Simulation summary

LaMg₂TaO₆ (001) (P4₂/n, no. 86), against: GaAs / band alignment (HSE06, as a correction to r2SCAN) (remark: about 1.8 eV more on a face of like energy) / barrier for holes from GaAs by HSE06: 0.80 eV